With transition-state theory on HSE06-D3(BJ)//r²SCAN+rVV10, we obtain for the etch step (*Ge)GeBr3 + HBr(g) → *GeH + GeBr4(g) (HBr breaking the last Ge-Ge back bond; once the site has reacted with 2 Br2) on Ge(100)-(2×1):Br with one Br per dimer atom (supercell cross-section 1.28 nm²) (remark: r2SCAN+rVV10 missed its lab check on barriers; a barrierless path may exist; a higher saddle may lie on the way; includes the strain of a crowded layer; other bonds change too; the saddle covers only a later part of the step) a log₁₀ of the barrier-crossing rate (s⁻¹ per free site) from the gas phase at 600 °C and 1 Torr of 4.2, a log10 of the first-order rate constant (s⁻¹) for crossing the barrier from the path's starting structure at 25 °C of -2.0, a log10 of the first-order rate constant (s⁻¹) for crossing the barrier from the path's starting structure at 250 °C of 3.5 and a log10 of the first-order rate constant (s⁻¹) for crossing the barrier from the path's starting structure at 600 °C of 6.5.